First-principles data

When HfGe₂O₆ (C2/c) is calculated with DFT-HSE06, the computed minimum direct band gap is 6.00 eV.